adatom of tungsten on the C11b-phase WSi2(103) surface terminated by both Si and W atoms, unreconstructed surface
functional: RPBE + transition-state theory with r²SCAN vibrations
remark: the same calculation in r2SCAN missed its lab check on pure metals' adatoms; its lowest form is W on Si's site plus Si adatom; this ideal face wouldn't be stable in equilibrium; may not be converged with the cell's size
log10 of the surface mass-transport diffusivity δD in cm³/s at 100 °C (along [010], stoichiometric crystal): -36.9
log10 of the surface mass-transport diffusivity δD in cm³/s at 300 °C (along [010], stoichiometric crystal): -27.2
log10 of the surface mass-transport diffusivity δD in cm³/s at 400 °C (along [010], stoichiometric crystal): -24.5